Calculated properties

Formula, Case, Method, Remark, ¹⁷O isotropic hyperfine coupling constant [MHz], Principal ¹⁷O hyperfine coupling constant of smallest magnitude [MHz], Principal ¹⁷O HFCC (middle in magnitude) [MHz], ¹⁷O hyperfine principal value (largest in magnitude) [MHz]
In-Ga-O in the amorphous phase (In:Ga at. ratio 1:2), "O atom (neighbours Ga at 1.86 Å (which has 3 O), Ga at 1.87 Å (4 O), Ga at 2.33 Å (5 O); 3.0 Å from the defect) at an O vacancy with one H 3.7 Å away (charge 0; as H on metal; the missing O was bonded to 3 Ga; the metals nearest to the vacant site are Ga at 1.7 Å, In at 2.2 Å, In at 2.3 Å, In at 3.0 Å and Ga at 3.4 Å)", LAK on r2SCAN geometries, not checked against measurements; a learned potential made the glass; this form is never the stable one in HSE06, -20.8, -13.3, -13.6, -35.7
amorphous Ga-Zn oxide (Ga:Zn = 1:2), "O atom (neighbours Ga at 1.83 Å (which has 4 O), Zn at 1.93 Å (3 O), Zn at 2.05 Å (4 O); 3.37 Å from the defect) at an O vacancy with one H 2.9 Å away (charge 0; as H on metal; the missing O was bonded to 1 Ga and 3 Zn; the metals nearest to the vacant site are Zn at 1.7 Å, Zn at 1.9 Å, Ga at 3.4 Å, Zn at 3.4 Å and Ga at 3.6 Å)", r²SCAN, not checked against measurements; a learned potential made the glass; this form is never the stable one in HSE06, -33.3, -27.2, -27.4, -45.2
In-Ga-O in the amorphous phase (In:Ga at. ratio 1:1), "O atom (neighbours Ga at 1.84 Å (which has 2 O), Ga at 1.86 Å (4 O), In at 2.15 Å (6 O); 2.94 Å from the defect) at an O vacancy holding one H (charge 0; as H on metal; the missing O was bonded to 3 In and 1 Ga; nearest metals Ga at 1.7 Å, In at 2.2 Å, In at 2.7 Å, In at 2.8 Å and Ga at 3.5 Å)", r²SCAN, not checked against measurements; a learned potential made the glass; this form is never the stable one in HSE06, -73.8, -64.0, -64.4, -93.0
a-In–Ga–Zn–O with cation ratio In:Ga:Zn = 1:3:2, "O atom (neighbours Ga at 1.82 Å (which has 3 O), Ga at 1.89 Å (4 O), Zn at 2.00 Å (3 O); 2.74 Å from the defect) with the most spin in its sphere at an O vacancy with one H 4.2 Å away (charge 0; as H on metal; the missing O was bonded to 2 In and 1 Ga; the metals nearest to the vacant site are Ga at 1.9 Å, Zn at 1.9 Å, Zn at 2.3 Å, In at 3.1 Å and Ga at 3.8 Å)", LAK on r2SCAN geometries, not checked against measurements; a learned potential made the glass; this form is never the stable one in HSE06, -72.0, -53.0, -53.0, -110
a-In–Ga–Zn–O with cation ratio In:Ga:Zn = 4:1:1, "O atom (neighbours Ga at 1.83 Å (which has 2 O), In at 2.07 Å (5 O), In at 2.08 Å (5 O); 2.58 Å from the defect) at an O vacancy holding one H (charge 0; as H on metal; the missing O was bonded to 3 In; nearest metals Ga at 2.0 Å, In at 2.3 Å, In at 2.3 Å, In at 2.6 Å and In at 3.7 Å)", HSE06 on r2SCAN geometries, not checked against measurements; a learned potential made the glass; the structure isn't a minimum in HSE06; it may ionize in a larger cell; this form is never the stable one in HSE06, -21.4, -9.2, -9.5, -45.6
a-In–Ga–Zn–O with cation ratio In:Ga:Zn = 1:3:6, "O atom (neighbours Ga at 1.85 Å (which has 3 O), Zn at 1.96 Å (4 O), In at 2.14 Å (5 O); 3.1 Å from the defect) at an O vacancy holding one H (charge 0; as H on metal; the missing O was bonded to 1 Ga and 3 Zn; nearest metals Zn at 1.6 Å, Ga at 1.8 Å, Zn at 2.2 Å, Zn at 2.7 Å and Zn at 3.5 Å)", r²SCAN, not checked against measurements; a learned potential made the glass; this form is never the stable one in HSE06, -74.0, -60.0, -60.0, -102
amorphous InGaZnO4 (cooled at 270 K/ps), "O atom (neighbours Ga at 1.88 Å (which has 4 O), Zn at 2.11 Å (5 O), In at 2.19 Å (5 O), In at 2.19 Å (4 O); 4.16 Å from the defect) at an O vacancy holding one H (charge 0; as H on metal; the missing O was bonded to 2 In and 1 Zn; nearest metals In at 2.0 Å, Zn at 2.1 Å, In at 2.6 Å, Ga at 3.2 Å and Ga at 3.3 Å)", LAK on r2SCAN geometries, not checked against measurements; a learned potential made the glass; it may ionize in a larger cell; this form is never the stable one in HSE06, -88.0, -79.0, -79.0, -106
a-In–Ga–Zn–O with cation ratio In:Ga:Zn = 2:1:1, "O atom (neighbours Zn at 1.97 Å (which has 4 O), In at 2.09 Å (5 O), In at 2.16 Å (4 O), In at 2.39 Å (6 O); 3.8 Å from the defect) at an O vacancy (charge +1; the missing O was bonded to 2 In, 1 Ga and 1 Zn; nearest metals Ga at 2.2 Å, Zn at 2.2 Å, In at 2.4 Å, In at 2.7 Å and In at 3.2 Å)", HSE06 on r2SCAN geometries, not checked against measurements; a learned potential made the glass; this form is never the stable one in HSE06, -109, -86.0, -87.0, -154
Ga-Zn-O in the amorphous phase (Ga:Zn at. ratio 1:1), "O atom (neighbours Ga at 1.88 Å (which has 4 O), Ga at 1.92 Å (3 O), Ga at 2.04 Å (5 O); 3.17 Å from the defect) at an O vacancy holding one H (charge 0; as H on metal; the missing O was bonded to 1 Ga and 2 Zn; nearest metals Zn at 1.6 Å, Ga at 1.9 Å, Zn at 1.9 Å, Ga at 3.3 Å and Ga at 3.4 Å)", r²SCAN, not checked against measurements; a learned potential made the glass; this form is never the stable one in HSE06, -44.3, -33.9, -34.3, -64.9
amorphous In-Ga-Zn oxide (In:Ga:Zn = 2:3:1), "O atom (neighbours Ga at 1.90 Å (which has 4 O), In at 2.11 Å (5 O), In at 2.25 Å (5 O), In at 2.29 Å (4 O); 2.61 Å from the defect) at an O vacancy with one H 3.4 Å away (charge 0; as H on metal; the missing O was bonded to 2 In and 2 Ga; the metals nearest to the vacant site are In at 2.2 Å, In at 2.3 Å, Zn at 2.4 Å, In at 2.7 Å and Ga at 3.2 Å)", HSE06 on r2SCAN geometries, not checked against measurements; a learned potential made the glass; this form is never the stable one in HSE06, -186, -173, -177, -209